At the DD-RSH-CAM level, Ba3TiSn2O9 (P-3m1, no. 164) shows a calculated largest spacing between adjacent energy levels near the Fermi level of 5.246 eV and a calculated energy gap between occupied and unoccupied states of 5.246 eV.